Simulation summary

When selenium replacing sulfur (site 2 of 3) in monoclinic ZrS2 (C2/m, monoclinic) (8.33% Se) is calculated with GGA-PBEsol, the computed maximum gap around the Fermi energy is 0.725 eV and the computed energy gap between occupied and unoccupied states is 0.725 eV. As measured, undoped ZrS2 (phase not stated) has a band gap of 1.7 eV (bulk).
We ran r²SCAN+SOC on the monoclinic ZnPtSr2 (010) surface (P21/m, monoclinic) (4.4 Å film) (remark: doubtful: it includes the strain energy of another functional's geometry) and found that its E_surf is 0.60 J m⁻².